First-principles data

With r2SCAN meta-GGA, we obtain for the N interstitial (N_i) in WAl5 (P6_322) (remark: not checked against measurements) a relative formation energy of N (most stable site = 0) under extreme Al-rich conditions, at which a native defect forms at no energy cost of 0.00 eV, a relative formation energy of N (most stable site = 0) under extreme W-rich conditions, at which a native defect forms at no energy cost of 0.00 eV and a defect formation energy relative to the lowest-energy N site, with chemical potentials halfway between their extremes of 0.00 eV. Calculations on the N interstitial (N_i) in titanium monosilicide (TiSi) (Pnma) with DFT (PBEsol) (remark: not checked against measurements) yield a relative formation energy of N (most stable site = 0) under extreme Ti-rich conditions, at which a native defect forms at no energy cost of 1.77 eV, a relative formation energy of N (most stable site = 0) under extreme Si-rich conditions, at which a native defect forms at no energy cost of 0.00 eV and a defect formation energy relative to the lowest-energy N site, with chemical potentials halfway between their extremes of 0.10 eV.